Simulation summary

formula & system & method & remark & result \\
\hline
bare RuO2(110) & reaction H2 → H* + H*, 1.18 nm² cell, gas at 10 Pa & transition-state theory on optB88-vdW//r2SCAN+rVV10 & r2SCAN+rVV10 missed its lab check on barriers; its electronic state is in doubt; r2SCAN+rVV10's magnetism here may be an artefact & Arrhenius parameter E$_{a}$ for the rate constant from the adsorbed state at 250 °C 0.32 eV; log10 k$_{fwd}$ (k$_{fwd}$ in s⁻¹, adsorbed reactant) at 250 °C 9.4; log10(k_−1/s⁻¹) for the reverse step at 250 °C 6.0; log10 of the forward rate per site in s⁻¹ at 250 °C, ignoring the reverse reaction 3.1 \\
gas-phase reaction TiF4 → TiF3 + F & - & PBE0-D3(BJ) & - & enthalpy change for the reaction at 298 K 543.2 kJ/mol; entropy of reaction at 298 K and 1 bar 153 J/(mol K) \\
InGaZnO$_{4}$ glass & reaction Zn-O + H2O → Zn-OH + H-O of one molecule with one Zn-O bond, one representative bond of length 1.89 Å between the attacked Zn (bound to 4 O) and the departing O (bound to 2 Ga and 1 Zn, at 114° and 128° to the bond) & r2SCAN+rVV10 & barely checked against measurements; a learned potential made the glass; other bonds change too; probably about 0.2 eV too low, to judge by coupled cluster on molecules; the search is unsure in glasses with a metal; the attacked bond doesn't fully break & barrier height ΔE‡ relative to the infinitely separated molecule and glass 1.10 eV \\
gas-phase reaction SiF3(OiPr) → SiF3(OH) + propene & - & transition-state theory on r2SCAN-D4//PBE0-D3(BJ) & not checked against measurements & log10 of the high-pressure-limit rate constant in s⁻¹ at 200 °C -9.3; log10 of the high-pressure-limit rate constant in s⁻¹ at 300 °C -5.2; log10 of the high-pressure-limit rate constant in s⁻¹ at 400 °C -2.4 \\
a free-standing (101) film of 16 cation layers cut from polar orthorhombic (Pca21) ZrO2 & polar axis c, bare, faces named by its polarization as cut & r2SCAN+rVV10 & not checked against measurements; the film left that phase as it relaxed, and what it became depends on the search & effective coordination number CN_eff for cation plane 7, starting from the surface with positive polarization charge 6.7; effective coordination number CN_eff for cation plane 8, starting from the surface with positive polarization charge 6.6; effective coordination number CN_eff for cation plane 9, starting from the surface with positive polarization charge 6.6; effective coordination number CN_eff for cation plane 10, starting from the surface with positive polarization charge 6.7; effective coordination number CN_eff for cation plane 11, starting from the surface with positive polarization charge 6.5; effective coordination number CN_eff for cation plane 12, starting from the surface with positive polarization charge 6.6 \\
Pb on Sn's site in free-standing monolayer 1T-SnS2 & - & DFT-HSE06 & such sites, shapes and spins missed their lab check & overall spin moment when the charge is +2 0.0 μB; nearest-neighbor Pb–S distance in charge state +2 2.53 angstrom; Bader charge of Pb for the defect in charge state +2 1.32 e; overall spin moment when the charge is +1 1 μB; nearest-neighbor Pb–S distance in charge state +1 2.69 angstrom; Bader charge of Pb for the defect in charge state +1 1.16 e \\
amorphous In-Ga-Zn oxide (In:Ga:Zn = 1:1:4) & O atom (bonded to 1 In and 3 Zn; to 3 Zn without the defect; 2.53 Å from the defect) at interstitial H (charge -1; as H on metal; nearest metals Zn at 1.6 Å, Zn at 1.9 Å, Zn at 2.6 Å, Zn at 2.8 Å and Zn at 2.9 Å) & DFT-r2SCAN & such values missed their lab check; a learned potential made the glass; usually not the lowest form at this charge; includes a lasting rearrangement of the glass & NQCC C_Q for ¹⁷O -3.03 MHz; quadrupolar asymmetry parameter η$_{Q}$ 0.10 \\
otherwise clean Si(001)-2×1, strained by +3.0% in its plane & reaction SiH2Cl* → SiHCl* + H* (decomposition of an adsorbed fragment; the group's H moves to a surface Si atom that is three or more bonds from its site, and its Si atom bonds to a surface Si atom that is two bonds from its site) at the two atoms of one dimer (Si-SiH2Cl and Si-Cl), 2.51 nm² cell & HSE06-D3(BJ)//r2SCAN+rVV10 & r2SCAN+rVV10 missed its lab check on barriers; a bare dimer is flat rather than buckled in some state; a lower path may exist; on this stretched face a flat dimer may be lower & forward reaction barrier, E$_{a}$,fwd 1.49 eV; reverse barrier 2.33 eV \\
the aqueous cleavage of the Si-N bond of SiH-NH at a corner of the cage Si4(NH)6, whose other corners bear H (a cluster model of silicon nitride) by F⁻ & 3 further explicit waters, etchant at 1 mol/L, associative path & r2SCAN-D4/SMD//B3LYP-D4 & this method missed its lab check; ωB97M-V's Si-N barriers are far below those from measured etch rates & effective activation Gibbs energy at 25 °C (maximum rise above the lowest preceding minimum, reactants included) 48.4 kJ/mol; lg(k/s⁻¹) per bond from Eyring theory at 25 °C and c(etchant) = 1 mol/L 4.3 \\
amorphous Al2O3 with 7.2 OH per nm², carrying the product of Mo(cht)(CO)3 → Mo(cht)(CO)2* + CO & reaction Mo(cht)(CO)2* + H2 → Mo(cht)(CO)(H2)* + CO, A = 1.11 nm², P = 10 Pa & transition-state theory on HSE06-D3(BJ)//r2SCAN+rVV10 & not checked against measurements; one patch of a glass that a learned potential made; the ligand could probably leave far faster unaided; the slab has a lower form & log10 k$_{fwd}$ (k$_{fwd}$ in s⁻¹, adsorbed reactant) at 250 °C -3.9 \\
diamond (C) & N$_{C}$, charge 0, spin 1/2, about C3v symmetry, nucleus: N with 3 C at 1.47 Å, part of the defect, 2.04 Å from the atom with the most spin & DFT-HSE06 & - & integrated p spin density inside the atomic PAW sphere 0.129 electrons \\
the aqueous cleavage of the Si-O bond of Si(OH)3-OSiH3 (a cluster model of SiO2) by NH2O⁻ & 3 further explicit waters, etchant at 1 mol/L, associative path & ωB97M-V/SMD//B3LYP-D4 & this method missed its lab check & relative Gibbs energy of the pre-reactive complex (25 °C, separated reactants as zero) -31.4 kJ/mol; ΔG of TS1 for Si-O bond formation at 25 °C with respect to the separate reactants 8.8 kJ/mol; ΔG of the adduct intermediate with respect to the separate reactants at 25 °C -4.3 kJ/mol; Gibbs free energy of TS2 (Si–O bond cleavage) relative to the separated reactants at 25 °C 24.6 kJ/mol; G(product complex) − G(separated reactants) at 25 °C -11.3 kJ/mol \\